Simulation summary

Formula, System, Theory, Remark, Result
a free-standing (101) film of 4 cation layers cut from polar orthorhombic (Pca21) HfO2, "polar axis c, 1×2 cell, with 1 × (O²⁻ added on the positive face and O²⁻ taken off on the negative face) per 73 Å² cell", HSE06 on r2SCAN+rVV10 geometries, this method missed its lab check; it may have no barrier to the lower form; only metastable; the k-mesh can miss a band edge, "IP (bulk VBM, P⁺ surface) 7.73 eV; ionization energy (IE) from the bulk VBM at the face with negative polarization charge 7.76 eV"
clean tungsten (110) surface, "ordered monolayer of the amine C8H19N (R-NH2 → RNH2*, R = octyl), 4.72 molecules per square nanometre, with 1 in the computational cell", rev-vdW-DF2, this kind of calculation missed its lab check; such changes were mostly too negative, work function shift relative to the uncoated surface -2.90 eV
amorphous In-Ga-Zn oxide (In:Ga:Zn = 1:3:2), "O atom (bonded to 1 In, 1 Ga and 1 Zn; to 1 In, 1 Ga and 2 Zn without the defect; 3.18 Å from the defect) at an O vacancy (charge 0; the missing O was bonded to 2 In and 1 Ga; nearest metals Ga at 1.6 Å, In at 1.7 Å, In at 2.2 Å, Zn at 2.7 Å and Ga at 2.7 Å)", DFT (r2SCAN), not checked against measurements; a learned potential made the glass; with the core hole its sign may differ, initial-state ΔBE(O 1s) vs. the O mean in the defect-free film 0.00 eV; initial-state O 1s core-level binding energy shift relative to the same atom in the defect-free structure -0.26 eV
an adatom of N on free-standing monolayer InSe, -, r2SCAN+rVV10, the same atoms are lower as another defect; not checked against measurements, "E_f(q = 0), N2 gas reference 3.67 eV"
*CH2NH2 → *CHNH2 + *H on the Co/Si-terminated CoSi(100) facet, -, RPBE//rev-vdW-DF2, "the barrier may be too low, as DFT didn't follow the whole path", energy barrier for the surface reaction from the adsorbed initial state 1.02 eV
"dried amorphous SiO2, with strained, exposed Si and 1.4 free OH per nm²", "Cl atom (bonded to Si of the surface) of reacted SiCl4 (split into Cl3Si (on O) and Cl (on Si)), coverage 0.69 per nm²", r2SCAN ΔSCF on r2SCAN+rVV10 geometries, "its lab check passed, but had no case like this; one small patch, and a learned potential made the glass; the surface is metastable, as it has a lower form; other products may be lower", binding energy E_b of the chlorine 2p3/2 level with respect to the vacuum level of the surface without adsorbates (calibrated to one measured line) 205.98 eV
a-Ga-Zn-O (cation ratio Ga:Zn = 1:2), "O atom (neighbours Ga at 1.84 Å (which has 4 O), Zn at 1.93 Å (3 O), Zn at 2.14 Å (4 O); 2.18 Å from the defect) at an O vacancy holding one H (charge 0; as H on metal; the missing O was bonded to 1 Ga and 2 Zn; nearest metals Ga at 1.8 Å, Zn at 1.9 Å, Zn at 2.1 Å, Zn at 3.0 Å and Ga at 3.4 Å)", HSE06 on r2SCAN geometries, not checked against measurements; a learned potential made the glass; this form is never the stable one in HSE06, isotropic component of the ¹⁷O hyperfine tensor -35.2 MHz; smallest-magnitude principal value of the ¹⁷O hyperfine tensor -25.2 MHz; intermediate-magnitude ¹⁷O A-tensor principal component -25.5 MHz; largest-magnitude principal value of the ¹⁷O hyperfine tensor -54.9 MHz
gas-phase dissociative ionization e⁻ + Ru(EtCp)Et(CO) → Ru(EtCp)(CO) + C2H5⁺ + 2 e⁻, -, r2SCAN-D4//ωB97X-D3(BJ), not checked against measurements, thermochemical threshold at 0 K 11.11 eV
gas-phase reaction ZnMeEt → ZnEt + Me, -, PBE0-D3(BJ), the same calculation in ωB97M-V missed its lab check, "enthalpy of bond dissociation at 298 K 291.1 kJ mol⁻¹; ΔS(298 K, 1 bar) for the reaction 146 J/(mol K)"
gas-phase reaction Si(vinyl)F3 → SiHF3 + C2H2, -, CCSD(T)//PBE0-D3(BJ), not checked against measurements, ΔH_rxn at 298 K 180.9 kJ mol⁻¹
reaction EtCpH* → (EtCp)* + H* on Si-terminated IrSi(011) (axes b < a < c), EtCpH: 1-ethylcyclopentadiene, harmonic transition-state theory on r2SCAN+rVV10//rev-vdW-DF2, the same calculation in rev-vdW-DF2 missed its lab check on barriers, "log10 of the forward rate constant in s⁻¹ at 200 °C 7.0; log10 of the forward rate constant in s⁻¹ at 300 °C 8.1; log10 of the forward rate constant in s⁻¹ at 400 °C 8.9; log10 of the reverse rate coefficient in s⁻¹ per surface site at 300 °C, for unit coverages of the reacting species 8.5; log10 of the probability of reaction per surface impingement from the gas at 300 °C 0.0"
a-InGaZnO4 model prepared by cooling at 270 K/ps, "O atom (bonded to 3 In and 1 Zn at 2.04 to 2.23 Å), non-defective cell, melt-quench realization 6", LAK on r2SCAN geometries, such values missed their lab check; a learned potential made the glass, ¹⁷O QCC (C_Q) -3.38 MHz